At the PBEsol level, C2GeSi5 (space group Cm) shows a density of 3.267 g/cm³, a mean distance to the nearest neighbour of 1.905 Å, a lattice constant a of 7.085 Å, a lattice constant b of 7.034 Å, a lattice constant c of 4.839 Å and a β of the conventional cell of 92.11 °. According to rev-vdW-DF2, CrAsBr (space group P-6m2) (on the lattice of MoAsBr) has a calculated band gap of 0.00 eV. According to PBE, rutile germanium(IV) oxide (space group P42/mnm) has an electron effective mass of 0.21 electron masses. According to PBEsol, Ga3AlN4 (space group Amm2) (at 1.5 GPa) has a volume of 11.1 Å³ per atom. According to PBE, zinc-blende SnC (space group F-43m) has a calculated band gap of 0.58 eV. According to PBE+D3(BJ), alpha-tin(II) oxide (space group P4/nmm) (started as P4/nmm) has an elastic constant C33 of 40.06 GPa and an elastic constant C44 of 28.96 GPa. According to PET-MAD-S 1.6+D3(BJ) (machine-learned potential), strontium monosulfide (SrS) (space group Fm-3m) (on the lattice of SrSe) has a shear modulus (Hill average) of 29.25 GPa, a Young's modulus (Hill average) of 69.04 GPa, an elastic constant C11 of 75.30 GPa, an elastic constant C12 of 16.27 GPa, an elastic constant C44 of 29.08 GPa and a Poisson's ratio (Hill average) of 0.180. At the MACE-MPA-0 (machine-learned potential) level, CaMgS2 (space group R-3m) shows an elastic constant C44 of 44.30 GPa, a Poisson's ratio (Hill average) of 0.237, a longitudinal speed of sound in a polycrystal of 6.841 km/s, a transverse speed of sound in a polycrystal of 4.018 km/s and an elastic Debye temperature of 484.8 K. At the PBE level, Zr2V2WRe (space group C2/m) (remark: doubtful: it includes the strain energy of another functional's geometry) shows a formation energy of -0.24 eV per atom. According to LDA, L11 NiCu (space group R-3m) has a volume of 10.4 Å³ per atom. At the PBEsol level, Cu2ZnO3 (space group Immm) shows a calculated band gap of 0.00 eV. According to PBE, Na3Ag2Cl5 (space group C2/m) (+1.5% uniaxial strain along [001]) has a calculated band gap of 2.47 eV. At the PBEsol level, Fe3In2 (space group R-3m) shows a lattice constant a of 5.218 Å, a lattice constant c of 19.40 Å, a density of 8.652 g/cm³, a mean distance to the nearest neighbour of 2.530 Å, a shortest distance from Fe to its first shell of neighbours of 2.430 Å and a longest distance from Fe to its first shell of neighbours of 2.802 Å. At the PBEsol level, Cd2ZnTe3 (space group Cmc21) (+2% biaxial strain in the (010) plane) shows a volume of 32.7 Å³ per atom. According to PBE, HfMoN2 (space group P-6m2) has a density of states within about 0.2 eV of the Fermi level of 0.287 states/eV per atom and a mean Fermi velocity of 2.299 10⁵ m/s. According to PBEsol, TaMoCN (space group P3m1) has a formation energy of -0.56 eV per atom.